Computed values

amorphous HfO2 with 6.7 F per nm², reaction BuSH → SBu* + H* (by S-H scission; BuSH = butanethiol), 1.19 nm² cell | r2SCAN+rVV10 (remark: one patch of a glass that a learned potential made; the slab has a lower form) | transition-state Bader charge of the reacting Hf atom: 2.68 e | transition-state Bader charge of the reacting O atom: -1.34 e | transition-state Bader charge of the reacting S atom: -0.56 e | transition-state Bader charge of the reacting H atom: 0.46 e
low-cristobalite SiO2(101) with 4.9 single silanol groups per square nanometre, reaction O-Hf(C5H5)(OH)2* + H2O → O-Hf(OH)3* + CpH (co-reactant's ligand exchange; following O-H* + HfCp(NMe2)3 → O-Hf(C5H5)(NMe2)2* + HNMe2 and then O-Hf(C5H5)(NMe2)2* + H2O → O-Hf(C5H5)(NMe2)(OH)* + HNMe2 and then O-Hf(C5H5)(NMe2)(OH)* + H2O → O-Hf(C5H5)(OH)2* + HNMe2; the grafted Hf is bonded to one O of the surface), surface supercell of 1.63 nm² | r2SCAN+rVV10 | transition-state Bader charge of the reacting Hf atom: 2.67 e | transition-state Bader charge of the reacting O atom: -1.24 e | transition-state Bader charge of the reacting H atom: 0.44 e